First-principles data

Within DFT-PBEsol, AgPd₂Zn [Fm3̄m, #225] is found to have a volume of 14.7 Å³/atom.
Within optB88-vdW, Pd₃Ag₂Pb [Cmmm, #65] is found to have a volume of 17.8 Å³/atom.